[r2SCAN] AlGaBN3 (space group Cm, no. 8), at a pressure of 16 GPa: computed E_gap = 1.83 eV
[TPSS] FeMg3F8 (space group Cmmm, no. 65), [010], [100] shear strain component = +5.4%: computed E_gap = 1.10 eV
[PBEsol] Fe2ZnO4 (space group I4_1/amd, no. 141), in the unit cell of CdFe2O4: computed E_gap = 0.00 eV [experiment: unstrained Fe2ZnO4 (phase not stated): optical gap 1.9 eV (absorption edge at 653 nm)]
[LDA] BAs (space group P63/mmc), -1% biaxial strain in the (0001) plane: computed E_gap = 0.00 eV [experiment: unstrained BAs (cubic, F-43m): band gap 1.81 eV]
[GW (G0W0 from PBE)] PbS (space group Fm-3m, no. 225), in the unit cell of PbSe: computed E_gap = 0.96 eV [experiment: unstrained PbS (Fm-3m): band gap 0.42 eV (300 K)]
[PBE] CoVAs2 (space group Pmn21): computed E_gap = 0.00 eV
[GW (G0W0 from LDA)] cuprite Cu2O, (110) biaxial strain, ε∥ = +2.4%, ε⊥ = 0: computed E_gap = 1.28 eV [experiment: unstrained Cu2O (Pn-3m): band gap 2.2 eV (0 K)]
[PBEsol] Pb4FeRuTa2O12 (space group I4/mmm), -3% uniaxial strain along [100], other dimensions held: computed E_gap = 0.00 eV
[PBEsol] Pb3GeO5 (space group I4/mcm, no. 140): computed E_gap = 1.63 eV
[GW (G0W0 from PBE)] ordered Si0.625Ge0.375 (space group P-43m, no. 215), biaxial ε∥ = +1.2%, (111) plane: computed E_gap = 0.86 eV
[LDA] ZnInCo4 (space group P-6m2, no. 187): computed E_gap = 0.00 eV
[WC] PdCo3 (space group Pmm2, no. 25): computed E_gap = 0.00 eV
[rev-vdW-DF2] In3SbTe6 (space group R3m, no. 160), in the unit cell of Bi3SbTe6: computed E_gap = 0.00 eV
[PBE+D3(BJ)] ordered MoS0.75SeTe0.25 (space group Cm, no. 8), +0.8% strain applied along the [010] axis: computed E_gap = 0.51 eV
[PBE] SiGe (space group P3m1): computed E_gap = 0.47 eV [experiment: Si0.5Ge0.5 (alloy, amorphous): optical gap 1.43 eV (film, hydrogenated a-Si,Ge:H, about 50 at.% Ge, magnetron sputtered, Tauc plot)]
[WC] rock-salt ScN (space group Fm-3m), -1.5% biaxial strain in the (001) plane: computed E_gap = 0.00 eV [experiment: unstrained ScN (Fm-3m): band gap 0.9 eV]
[WC] AlInS3 (space group R-3, no. 148): computed E_gap = 1.31 eV
[PBE] CdSiN2 (space group R3m, no. 160): computed E_gap = 0.00 eV
[HSE06@PBE] ordered Sn0.5Ge0.5Sb2Te4 (space group P2/m, no. 10), -1.5% strain applied along the [100] axis (remark: doubtful: the step to a band edge, which was taken from another method's bands, may not hold here): computed E_gap = 0.42 eV
[PBEsol] Zn3TeO6 (space group R3, no. 146), (0001) biaxial strain, ε∥ = -3.6%, ε⊥ = 0: computed E_gap = 1.52 eV
[HSE06] ordered Ge0.625Si0.375 (space group P3m1, no. 156), -1.2% strain applied along the [0001] axis: computed E_gap = 0.89 eV
[HSEsol] Al2ScN3 (space group P6_3mc, no. 186), [1-100], [11-20] shear strain component = +3.38%: computed E_gap = 4.47 eV
[revPBE+D3(BJ)] ordered GaSb0.75As0.25 (space group P-43m, no. 215): computed E_gap = 0.00 eV [experiment: GaSb0.75As0.25 (alloy, F-43m): band gap 0.68 eV (polycrystal, 300 K, optical)]
[HSEsol] ordered AlP0.6As0.4 (space group I-4m2, no. 119), biaxial ε∥ = -1.5%, (110) plane: computed E_gap = 1.93 eV